Computed values

## triclinic Zn₂Sn₂P₂BiSb (No. 1)
rev-vdW-DF2 results
remark: doubtful: it includes the strain energy of another functional's geometry
excess enthalpy over a mechanical mixture of Cc ZnSnPSb and Cc ZnSnPBi: 1.482 meV atom⁻¹